formula  symmetry  case  theory  remark  result
α-cristobalite SiO2(101) with 2.4 OSiMe3 and 2.4 OH per nm²  -  C atom (in a molecule with no bond to the surface; bonded to 2 H and 2 C; one of 2 alike) of intact adsorbed BuPO3H2, coverage 0.61 per nm²  r²SCAN+rVV10  one of several forms of this termination  d(C–H) 1.10 Å; r(C-C) 1.52 Å; height above the topmost non-hydrogen atom of the adsorbate-free surface 2.4 Å
clean (001) face of HfO₂ in the monoclinic phase  -  surface Hf atom (bonded to 6 O; 0.8 Å below the adsorbate-free surface's top heavy atom) beside intact adsorbed SiMe2(NMe2)2, coverage 0.95 per nm²  HSE06 ΔSCF on r²SCAN+rVV10 geometries  its lab check passed, but had no case like this; the surface is metastable, as it has a lower form; its calibration, in a metal, may not carry over; a bond of the surface opens; less sure for a transition metal in a compound  Hf 4f7/2 binding energy (referenced to the vacuum level of the adsorbate-free surface, calibrated to one measured line) 21.85 eV
wurtzite AlN  P63mc  Hf on Al's site next to interstitial H, in its lowest form at each charge  r2SCAN  not checked against measurements  relaxation volume (charge state -1, electron reservoir at the VBM) 13.1 Å3; relaxation volume in charge state -1 with the Fermi level at the conduction band minimum 6.4 Å3; biaxial strain coefficient of the formation energy ((001) plane, tensile strain positive) in charge state -1, Fermi energy at the valence-band maximum -311 meV/%; lowest slope of formation energy vs. tensile strain among defect orientations, uniaxial stress along [100], charge -1, Fermi level at the valence band maximum -119 meV/%; maximum strain derivative of the defect formation energy over orientations, uniaxial tension along [100], charge state -1, Fermi level at the VBM -106 meV/%
gas-phase ion-pair formation e⁻ + Ge(OH)(iPr-amd) → Ge(iPr-amd)⁺ + OH⁻ + e⁻  -  iPr-amd: N,N'-diisopropylacetamidinato  B2GP-PLYP-D3(BJ)//ωB97X-D3(BJ)  not checked against measurements  0 K thermochemical limit for the reaction 7.89 eV